Calculated properties

r2SCAN+rVV10 with HSE06 band edges predicts that Pnma IrGe(011) on C2/c Nb2O5(100) (remark: this method failed a lab check: a barrier's change between two metals on one substrate) has an electron barrier of 0.27 eV and a hole barrier of 3.84 eV.